{"compound": "bare Ru(0001) surface relative to amorphous HfO₂ with 6.7 OH nm⁻²", "system": "initial uptake of tricarbonyl(trimethylenemethane)ruthenium after the inhibitor acetic acid (100 Pa; a layer with a one-molecule gap in each cell wherever it stays), gas-phase precursor at a pressure of 10 Pa", "method": "transition-state theory on optB88-vdW//r2SCAN+rVV10 (no better than guessing on published processes)", "remark": "r2SCAN+rVV10 missed its lab check on sticking probabilities; first steps on ideal surfaces, not a film's selectivity; one patch of a glass that a learned potential made; the limits are for a further step that takes 1 s or no time; this approach missed its lab check on selectivity; uptake on HfO2 may be too high; uptake on Ru(0001) is rough", "lower limit of log10 of the uptake rate on Ru(0001) over that on HfO2 (150 °C)": -10.0, "lower limit of log10 of the uptake rate on Ru(0001) over that on HfO2 (250 °C)": -8.0, "upper limit of log10 of the uptake rate on Ru(0001) over that on HfO2 (150 °C)": -7.9, "upper limit of log10 of the uptake rate on Ru(0001) over that on HfO2 (250 °C)": -6.6}